Simulation summary

Formula & Case & Functional & Remark & Result \\
\hline
F segregated to the coincidence interface between Cu(001) and TiN(001) & one solute atom per 0.83 nm², matched at 13:9 surface cells, rotated by 33.7°, TiN strained by 1.5% and 1.5% & DFT (r2SCAN) & this method missed its lab check; an idealized interface, with no sites tried inside the TiN & Rice-Wang change in the work of separation per solute atom (negative if embrittling) (solute on the Cu fracture surface) -1.02 eV; change in the work of separation per area (solute on the Cu fracture surface) -0.20 J/m² \\
P at the coincidence interface of Rh(111) with O-terminated α-quartz SiO2(0001) & one solute atom per 0.81 nm², matched at 13:4 surface cells, rotated by 13.9°, SiO2 strained by -1.5% and -1.5% & RPBE & the same calculation in r2SCAN missed its lab check; an idealized interface, with no sites tried inside the SiO2; a lower, rearranged form isn't counted; may depend strongly on the coverage; the fracture surfaces are metastable; the bare oxygen-rich face may have a lower form & Rice-Wang change in the work of separation per solute atom (negative if embrittling) (solute on the Rh fracture surface) -0.65 eV \\
Ag→Ni substitution (Ag in place of Ni) at the Σ3 (111)[1-10] symmetric tilt GB in CsCl-structure NiAl & one solute atom per 0.57 nm² & RPBE & not checked against measurements; the fracture surfaces are metastable & Rice-Wang change in the work of separation per solute atom (negative if embrittling) (solute at its most stable site on either fracture surface) -1.53 eV \\
interstitial H at the Σ5 (310)[001] symmetric tilt grain boundary in rock-salt TiN & one solute atom per 0.57 nm² & DFT (r2SCAN) & not checked against measurements & Rice-Wang change in the work of separation per solute atom (negative if embrittling) (solute at its most stable site on either fracture surface) -0.64 eV; change in the work of separation per area (solute at its most stable site on either fracture surface) -0.18 J/m²; free-surface segregation energy from an interstitial site in bulk TiN (negative if bound) (solute at its most stable site on either fracture surface) -3.21 eV \\
Co substituting for Ru at the coincidence interface of RuAl(110) with N-terminated TiN(111) & one solute atom per 1.64 nm², matched at 13:21 surface cells, rotated by 11.3°, TiN strained by 1.7% and -1.2% & DFT-PBEsol & the same calculation in r2SCAN missed its lab check; an idealized interface, with no sites tried inside the TiN & Rice-Wang change in the work of separation per solute atom (negative if embrittling) (solute on the RuAl fracture surface) 0.56 eV \\
substitutional Mg at the Al site of the Σ5 (310)[001] symmetric tilt grain boundary in CsCl-type IrAl & one solute atom per 0.85 nm² & DFT-PBEsol & not checked against measurements & Rice-Wang change in the work of separation per solute atom (negative if embrittling) (solute at its most stable site on either fracture surface) -0.03 eV \\
interstitial F at the metastable form of the coincidence interface of Al3Sc(111) with N-terminated wurtzite AlN(000-1) & one solute atom per 1.16 nm², matched at 4:13 surface cells, rotated by 13.9°, AlN strained by 3.2% and 3.2% & DFT (r2SCAN) & this method missed its lab check; an idealized interface, with no sites tried inside the AlN; the clean interface may be only metastable; the conductor would break within itself first; the fracture surfaces are metastable; includes a transfer of charge that parted faces wouldn't have & Rice-Wang change in the work of separation per solute atom (negative if embrittling) (solute on the AlN fracture surface) 1.96 eV; change in the work of separation per area (solute on the AlN fracture surface) 0.27 J/m² \\
Br segregated to the coincidence interface between Mo(001) and TiN(001) & one solute atom per 0.79 nm², matched at 8:9 surface cells, rotated by 45°, TiN strained by -0.7% and -0.7% & DFT-PBEsol & the same calculation in r2SCAN missed its lab check; an idealized interface, with no sites tried inside the TiN & Rice-Wang change in the work of separation per solute atom (negative if embrittling) (solute on the Mo fracture surface) -3.64 eV \\